DFT results

[BEEF-vdW on rescaled rev-vdW-DF2 geometries] Al/Ru-terminated RuAl(110) with one Ru atom 4.2 Å below the surface replaced by N, off-site relaxation of N (remark: the same calculation in rev-vdW-DF2 missed its lab check on pure metals): formation energy of substitutional N at the Ru site relative to NH3(g) − 3/2 H2(g) and Ru(s) = 3.05 eV
[r2SCAN+rVV10 on rescaled rev-vdW-DF2 geometries] Sb in place of one Ru atom in the top plane of the Ru(0001) surface (remark: the same calculation in rev-vdW-DF2 missed its lab check on pure metals): formation energy of substitutional Sb at the Ru site relative to SbH3(g) − 3/2 H2(g) and Ru(s) = -3.36 eV, energy of the impurity at this site relative to the same kind of site 4.2 Å deep (negative means more stable here) = -2.90 eV
[r2SCAN+rVV10 on rescaled rev-vdW-DF2 geometries] single Ga_Si defect 1.9 Å beneath the Si-terminated PtSi(011) surface, indexed with b < a < c (remark: the same calculation in rev-vdW-DF2 missed its lab check on pure metals): formation energy of substitutional Ga at the Si site relative to GaH3(g) − 3/2 H2(g) and Si(s) = -1.61 eV, energy of the impurity at this site relative to the same kind of site 5.1 Å deep (negative means more stable here) = 0.27 eV
[RPBE on rescaled rev-vdW-DF2 geometries] Ag in place of one Si atom 2.6 Å below the Si-terminated MnP-type RhSi(011) surface, axes b < a < c (remark: the same calculation in rev-vdW-DF2 missed its lab check on pure metals): ΔE_sub (Ag from Ag(s), Si to Si(s)) = 3.26 eV, energy of the impurity at this site relative to the same kind of site 4.2 Å deep (negative means more stable here) = -0.17 eV
[BEEF-vdW on rescaled rev-vdW-DF2 geometries] F in place of one Si atom in the top plane of the Ru/Si-terminated CsCl-type RuSi(110) surface, F relaxes off the site (remark: the same calculation in rev-vdW-DF2 missed its lab check on pure metals): E_f(F_Si) vs. HF(g) − 0.5 H2(g) and solid Si = 1.18 eV, energy of the impurity at this site relative to the same kind of site 4.2 Å deep (negative means more stable here) = -2.50 eV
[DFT-r2SCAN] Ta-site Ag in amorphous Ta4N5, averaged over the different sites (remark: not checked against measurements; a learned potential made the glass): substitution energy relative to bulk Ag and bulk Ta = 2.78 eV
[RPBE on rescaled rev-vdW-DF2 geometries] Ni/Si-terminated NiSi(111) with one Si atom 0.3 Å below the surface replaced by Br, off-site relaxation of Br, indices for a cell with b < a < c (remark: the same calculation in rev-vdW-DF2 missed its lab check on pure metals): E_f(Br_Si) vs. HBr(g) − 0.5 H2(g) and solid Si = 0.08 eV, energy of the impurity at this site relative to the same kind of site 4.9 Å deep (negative means more stable here) = -3.55 eV
[r2SCAN+rVV10 on rescaled rev-vdW-DF2 geometries] C_Si defect 5.0 Å beneath the Si/Ti-terminated (210) surface of TiSi, axes b < c < a (remark: the same calculation in rev-vdW-DF2 missed its lab check on pure metals): substitution energy of C for Si (C referenced to gas-phase CH4 minus 2 H2, Si to solid Si) = 3.15 eV
[RPBE on rescaled rev-vdW-DF2 geometries] Al/Sc-terminated (111) face of Al3Sc with one titanium atom substituted at a top-layer aluminum site (remark: the same calculation in rev-vdW-DF2 missed its lab check on pure metals; not fully relaxed; magnetic, but relaxed without spin): ΔE_sub (Ti from Ti(s), Al to Al(s)) = 0.94 eV, energy of the impurity at this site relative to the same kind of site 4.9 Å deep (negative means more stable here) = 0.14 eV
[rev-vdW-DF2] Al/Ni-terminated NiAl(110) with one Ni atom 4.2 Å below the surface replaced by O, off-site relaxation of O (remark: this method missed its lab check on pure metals): substitutional defect formation energy E_f (μ_O from gas-phase H2O minus H2, μ_Ni from the ferromagnetic elemental solid) = 1.08 eV
[BEEF-vdW on rescaled rev-vdW-DF2 geometries] single Mg_Si defect 2.7 Å beneath the Si-terminated IrSi(011) surface, indexed with b < a < c (remark: the same calculation in rev-vdW-DF2 missed its lab check on pure metals): ΔE_sub (Mg from Mg(s), Si to Si(s)) = 1.17 eV
[RPBE on rescaled rev-vdW-DF2 geometries] Mg in place of one Co atom 2.1 Å below the Al/Co-terminated CoAl(110) surface (remark: the same calculation in rev-vdW-DF2 missed its lab check on pure metals): E_f(Mg_Co) vs. solid Mg and FM bulk Co = 1.55 eV, energy of the impurity at this site relative to the same kind of site 4.1 Å deep (negative means more stable here) = -0.76 eV
[RPBE on rescaled rev-vdW-DF2 geometries] one Sb atom filling a monovacancy 4.4 Å beneath the Mo(110) surface (remark: the same calculation in rev-vdW-DF2 missed its lab check on pure metals): formation energy of substitutional Sb at the Mo site relative to SbH3(g) − 3/2 H2(g) and Mo(s) = -0.16 eV
[BEEF-vdW on rescaled rev-vdW-DF2 geometries] Co/Si-terminated (110) face of CoSi2 with one chlorine atom substituted at a top-layer cobalt site, off-site relaxation of Cl (remark: the same calculation in rev-vdW-DF2 missed its lab check on pure metals): formation energy of substitutional Cl on the Co site, with μ_Cl from gas-phase HCl − ½ H2 and μ_Co from ferromagnetic bulk Co = 0.25 eV, energy of the impurity at this site relative to the same kind of site 3.8 Å deep (negative means more stable here) = -3.79 eV
[BEEF-vdW on rescaled rev-vdW-DF2 geometries] substitutional B at the Nb site 1.2 Å below the Si-terminated NbSi2(10-12) surface, off-site relaxation of B (remark: the same calculation in rev-vdW-DF2 missed its lab check on pure metals; metastable, as the impurity lies lower away from the site): formation energy of substitutional B at the Nb site relative to BH3(g) − 3/2 H2(g) and Nb(s) = 2.42 eV
[rev-vdW-DF2] substitutional Mo at the Ta site 1.3 Å below the Al-terminated Al3Ta(110) surface (remark: this method missed its lab check on pure metals): ΔE_sub (Mo from Mo(s), Ta to Ta(s)) = 0.14 eV, energy of the impurity at this site relative to the same kind of site 4.0 Å deep (negative means more stable here) = 0.14 eV
[BEEF-vdW on rescaled rev-vdW-DF2 geometries] single Ti_Si defect 0.4 Å beneath the Si-terminated TaSi2(10-12) surface (remark: the same calculation in rev-vdW-DF2 missed its lab check on pure metals): ΔE_sub (Ti from Ti(s), Si to Si(s)) = 0.87 eV, energy of the impurity at this site relative to the same kind of site 4.2 Å deep (negative means more stable here) = -0.10 eV
[RPBE on rescaled rev-vdW-DF2 geometries] Al/Ir-terminated (110) face of IrAl with one bromine atom substituted at a top-layer aluminum site, off-site relaxation of Br (remark: the same calculation in rev-vdW-DF2 missed its lab check on pure metals): E_f(Br_Al) vs. HBr(g) − 0.5 H2(g) and solid Al = 1.92 eV, energy of the impurity at this site relative to the same kind of site 4.4 Å deep (negative means more stable here) = -5.64 eV
[BEEF-vdW on rescaled rev-vdW-DF2 geometries] δ-Ni2Si(100) slab in which one Ni atom 0.7 Å below the Ni-terminated surface is replaced by Pt, indexed with b < a < c (remark: the same calculation in rev-vdW-DF2 missed its lab check on pure metals; the clean slab may be magnetic): E_f(Pt_Ni) vs. solid Pt and FM bulk Ni = -0.39 eV
[r2SCAN+rVV10 on rescaled rev-vdW-DF2 geometries] one bromine atom replacing silicon in the outermost plane of the silicon-terminated (111) face of TiSi2 in the C54 structure, c > b > a cell setting, Br does not stay on the site when relaxed (remark: the same calculation in rev-vdW-DF2 missed its lab check on pure metals; the clean surface is partly reconstructed): E_f(Br_Si) vs. HBr(g) − 0.5 H2(g) and solid Si = -1.40 eV, energy of the impurity at this site relative to the same kind of site 4.4 Å deep (negative means more stable here) = -3.75 eV
[r2SCAN+rVV10 on rescaled rev-vdW-DF2 geometries] single substitutional Ru impurity in the surface plane of Pd(100) (remark: the same calculation in rev-vdW-DF2 missed its lab check on pure metals; magnetic, but relaxed without spin): ΔE_sub (Ru from Ru(s), Pd to Pd(s)) = 1.13 eV, energy of the impurity at this site relative to the same kind of site 3.9 Å deep (negative means more stable here) = 0.65 eV
[BEEF-vdW on rescaled rev-vdW-DF2 geometries] As in place of one Rh atom 4.3 Å below the Rh(111) surface (remark: the same calculation in rev-vdW-DF2 missed its lab check on pure metals): formation energy of substitutional As at the Rh site relative to AsH3(g) − 3/2 H2(g) and Rh(s) = -0.76 eV
[r2SCAN+rVV10 on rescaled rev-vdW-DF2 geometries] single Mo_Si defect 0.4 Å beneath the Si-terminated ZrSi2(021) surface, axes c < a < b, Mo relaxes off the site (remark: the same calculation in rev-vdW-DF2 missed its lab check on pure metals; a host atom moved far off its site): ΔE_sub (Mo from Mo(s), Si to Si(s)) = 1.55 eV, energy of the impurity at this site relative to the same kind of site 5.3 Å deep (negative means more stable here) = -1.18 eV
[RPBE on rescaled rev-vdW-DF2 geometries] Ge_Ni in FM Ni(100) (site depth 1.7 Å) (remark: the same calculation in rev-vdW-DF2 missed its lab check on pure metals): E_f(Ge_Ni) vs. solid Ge and FM bulk Ni = -0.70 eV, energy of the impurity at this site relative to the same kind of site 5.2 Å deep (negative means more stable here) = 0.09 eV
[BEEF-vdW on rescaled rev-vdW-DF2 geometries] Co/Si-terminated CoSi(100) with one Si atom 4.4 Å below the surface replaced by Ga (remark: the same calculation in rev-vdW-DF2 missed its lab check on pure metals; the clean slab may be magnetic): formation energy of substitutional Ga at the Si site relative to GaH3(g) − 3/2 H2(g) and Si(s) = -0.55 eV
[RPBE on rescaled rev-vdW-DF2 geometries] Cu in place of one Si atom in the top plane of the Mo/Si-terminated tetragonal MoSi2(110) surface (remark: the same calculation in rev-vdW-DF2 missed its lab check on pure metals): ΔE_sub (Cu from Cu(s), Si to Si(s)) = 0.41 eV
[RPBE on rescaled rev-vdW-DF2 geometries] B-substituted θ-CuAl2(001) (Al-terminated, one Al → B, site depth 2.3 Å), off-site relaxation of B (remark: the same calculation in rev-vdW-DF2 missed its lab check on pure metals; metastable, as a structure with a displaced host atom lies lower): formation energy of substitutional B at the Al site relative to BH3(g) − 3/2 H2(g) and Al(s) = 1.16 eV
[r2SCAN+rVV10 on rescaled rev-vdW-DF2 geometries] Al-terminated γ-TiAl(110) with one Al atom replaced by Pt at a depth of 5.5 Å, indices in the basis of the four-atom cell's lattice vectors (remark: the same calculation in rev-vdW-DF2 missed its lab check on pure metals; the slab may have a lower magnetic state): ΔE_sub (Pt from Pt(s), Al to Al(s)) = -1.19 eV
[RPBE on rescaled rev-vdW-DF2 geometries] single substitutional B impurity in the surface plane of Ta(110), off-site relaxation of B (remark: the same calculation in rev-vdW-DF2 missed its lab check on pure metals): formation energy of substitutional B at the Ta site relative to BH3(g) − 3/2 H2(g) and Ta(s) = -0.28 eV, energy of the impurity at this site relative to the same kind of site 4.6 Å deep (negative means more stable here) = -1.22 eV
[BEEF-vdW on rescaled rev-vdW-DF2 geometries] Al in place of one Si atom in the top plane of the Si-terminated Mo3Si(110) surface (remark: the same calculation in rev-vdW-DF2 missed its lab check on pure metals): ΔE_sub (Al from Al(s), Si to Si(s)) = 0.59 eV, energy of the impurity at this site relative to the same kind of site 3.2 Å deep (negative means more stable here) = 0.35 eV
[RPBE on rescaled rev-vdW-DF2 geometries] Ni substituting for one W atom at a depth of 5.1 Å in Si-terminated tetragonal WSi2(112) (remark: the same calculation in rev-vdW-DF2 missed its lab check on pure metals): energy of substituting an atom from ferromagnetic solid nickel for tungsten, with the removed atom going to solid tungsten = 1.29 eV
[BEEF-vdW on rescaled rev-vdW-DF2 geometries] As in place of one N atom 2.1 Å below the TiN(100) surface (remark: the same calculation in rev-vdW-DF2 missed its lab check on pure metals): substitution energy (As taken from gaseous AsH3 minus 3/2 H2, N returned to gaseous NH3 minus 3/2 H2) = 4.45 eV